1. La6PSb5 (space group C2/m), Y substituting for La (site 2 of 2), 1 in 18: HSE06 hybrid DFT density of states within about 0.4 eV of the Fermi level 0.109 states/eV per atom